Calculations on one Hf atom on free-standing monolayer 1H-MoTe2 with two Te vacancies, one in each face and as close as they can be with rev-vdW-DF2 on r²SCAN+rVV10 geometries (remark: the same calculation in r2SCAN+rVV10 missed its lab check; the saddle is unconfirmed) yield an E_TS (through-sheet penetration, free atom = 0) of -5.20 eV and a saddle-point energy for permeation through the sheet, relative to an adatom on the pristine sheet of -3.35 eV. With RPBE-D3(0) on r²SCAN+rVV10 geometries, we obtain for free-standing graphene with a divacancy and a single Br atom (remark: r2SCAN+rVV10 missed the one such barrier measured; bonds of the sheet break open; partly strain, at r2SCAN+rVV10's lattice constant) a relative energy ΔE at the permeation TS (vs. free atom) of 1.75 eV, an E_TS for penetration relative to ½ Br₂ of 2.86 eV and a saddle-point energy for passage through the sheet, relative to the pristine-sheet adatom of 2.55 eV. Calculations on one Cl atom on free-standing graphene with a divacancy whose 4 rim atoms each carry one H with HSE06-D3(BJ) on r²SCAN+rVV10 geometries (remark: r2SCAN+rVV10 missed the one such barrier measured; partly strain, at r2SCAN+rVV10's lattice constant) yield a relative energy ΔE at the permeation TS (vs. free atom) of 2.68 eV, an E_TS for penetration relative to ½ Cl₂ of 4.00 eV and a saddle-point energy for passage through the sheet, relative to the pristine-sheet adatom of 3.36 eV. With r²SCAN+rVV10, we obtain for one O atom on free-standing monolayer h-BN with a four-atom hole (one N and its three neighbours) (remark: r2SCAN+rVV10 missed the one such barrier measured; bonds of the sheet break open) a relative energy ΔE at the permeation TS (vs. free atom) of -5.13 eV, an E_TS for penetration relative to ½ O₂ of -2.32 eV and a saddle-point energy for passage through the sheet, relative to the pristine-sheet adatom of -3.58 eV. With RPBE-D3(0) on r²SCAN+rVV10 geometries, we obtain for one Br atom on free-standing pristine monolayer 1H-WS2 (remark: r2SCAN+rVV10 missed the one such barrier measured; bonds of the sheet break open; new bonds form within the sheet; partly strain, at r2SCAN+rVV10's lattice constant) a relative energy ΔE at the permeation TS (vs. free atom) of 9.24 eV and an E_TS for penetration relative to ½ Br₂ of 10.36 eV. Calculations on 1H-WS₂ monolayer, free-standing, with two side-by-side S vacancies in the upper S plane and one Ca atom with rev-vdW-DF2 on r²SCAN+rVV10 geometries (remark: the same calculation in r2SCAN+rVV10 missed its lab check) yield an E_TS (through-sheet penetration, free atom = 0) of 3.69 eV and a saddle-point energy for permeation through the sheet, relative to an adatom on the pristine sheet of 4.55 eV. Calculations on Re adatom on a free-standing 1T-SnS₂ monolayer containing a single top-layer S vacancy with rev-vdW-DF2 on r²SCAN+rVV10 geometries (remark: the same calculation in r2SCAN+rVV10 missed its lab check) yield an E_TS (through-sheet penetration, free atom = 0) of -4.11 eV and a saddle-point energy for permeation through the sheet, relative to an adatom on the pristine sheet of 1.41 eV. Calculations on one cesium atom on an unsupported, defect-free monolayer of GaSe with RPBE on r²SCAN+rVV10 geometries (remark: the same calculation in r2SCAN+rVV10 missed its lab check; may not be converged) yield an E_TS (through-sheet penetration, free atom = 0) of 3.58 eV. With HSE06-D3(BJ) on r²SCAN+rVV10 geometries, we obtain for one S atom on free-standing graphene with a V_6 pore whose 6 edge carbons are each capped by one H (remark: r2SCAN+rVV10 missed the one such barrier measured; partly strain, at r2SCAN+rVV10's lattice constant) a relative energy ΔE at the permeation TS (vs. free atom) of -0.07 eV and a saddle-point energy for passage through the sheet, relative to the pristine-sheet adatom of 0.46 eV. Calculations on one Br atom on free-standing single-layer 1H-WSe₂ with an opposite-face Se divacancy of minimal separation with rev-vdW-DF2 on r²SCAN+rVV10 geometries (remark: r2SCAN+rVV10 missed the one such barrier measured; bonds of the sheet break open; new bonds form within the sheet; an electronic state is unsure; partly strain, at r2SCAN+rVV10's lattice constant) yield a relative energy ΔE at the permeation TS (vs. free atom) of 0.52 eV, an E_TS for penetration relative to ½ Br₂ of 1.75 eV and a saddle-point energy for passage through the sheet, relative to the pristine-sheet adatom of 1.49 eV. With RPBE-D3(0) on r²SCAN+rVV10 geometries, we obtain for one B atom on free-standing monolayer 1H-WS2 with two S vacancies, one in each face and as close as they can be (remark: r2SCAN+rVV10 missed the one such barrier measured; bonds of the sheet break open; partly strain, at r2SCAN+rVV10's lattice constant) a relative energy ΔE at the permeation TS (vs. free atom) of -4.29 eV and a saddle-point energy for passage through the sheet, relative to the pristine-sheet adatom of -2.26 eV. With rev-vdW-DF2 on r²SCAN+rVV10 geometries, we obtain for Ca (single atom) / free-standing pristine 1L 1T-ZrS₂ (remark: the same calculation in r2SCAN+rVV10 missed its lab check; may not be converged) an E_TS (through-sheet penetration, free atom = 0) of 0.51 eV.